DFT results

r2SCAN+rVV10 run on La5As4S [I4/mmm] finished: formation enthalpy = -1.98 eV per atom
DFT (r2SCAN) run on Sc3ZnC2 [P63/mmc] finished: formation enthalpy = -0.47 eV per atom